Crystal  Space group  System  Functional  Result
CdMg3ZnSTe4  #8  -  HSE06  highest Gamma-point phonon wavenumber of the calculated cell 340.0 cm⁻¹; E_mix (ref. CdZn4STe4 and CdMg4STe4, both Imm2) -1.187 meV/atom
CsBrCl  #12  -  PBEsol  highest Gamma-point phonon wavenumber of the calculated cell 242.8 cm⁻¹
Li2MgBr3Cl  Amm2  -  HSE06  highest Gamma-point phonon wavenumber of the calculated cell 343.6 cm⁻¹; E_mix (ref. Li2MgBr4 and Li2MgCl4, both Cmmm) 5.043 meV/atom
MgZn7Ge4  #215  -  PET-OMAD-S (machine-learned potential)  highest Gamma-point phonon wavenumber of the calculated cell 267.9 cm⁻¹
MnHgCl2  C2/m  +2.4% biaxial strain in the (010) plane, other dimensions held  PBEsol  highest Gamma-point phonon wavenumber of the calculated cell 255.6 cm⁻¹; maximum spin magnetic moment on a single atom 4.406 Bohr magnetons; strain energy E_s 2.307 meV/atom; average in-plane stress (tensile positive) 0.562 GPa
Sc2Ti2O7  C2/m  -  r²SCAN  highest Gamma-point phonon wavenumber of the calculated cell 886.1 cm⁻¹
MoSe3  #204  -  r²SCAN  highest Gamma-point phonon wavenumber of the calculated cell 257.2 cm⁻¹
Sn3Ge5  #121  -  GFN1-xTB (tight binding)  highest Gamma-point phonon wavenumber of the calculated cell 222.1 cm⁻¹
K3MgCoBiO6  #5  -  r²SCAN  highest Gamma-point phonon wavenumber of the calculated cell 525.1 cm⁻¹; maximum spin magnetic moment on a single atom 2.671 Bohr magnetons; E_mix (ref. K3Mg2BiO6 and K3Co2BiO6, both C2/m) -7.827 meV/atom
Mg2Cd2Zn2SeS5  #1  -  PBEsol  highest Gamma-point phonon wavenumber of the calculated cell 350.4 cm⁻¹; E_mix (ref. MgCdZnSe3 and MgCdZnS3, both Cm) -0.605 meV/atom; harmonic mean of the directional hole effective masses 0.435 m₀
SrBiSbSnO6  #146  -  r²SCAN  highest Gamma-point phonon wavenumber of the calculated cell 649.0 cm⁻¹
NaTlSSe  I212121  -  PBEsol  highest Gamma-point phonon wavenumber of the calculated cell 273.7 cm⁻¹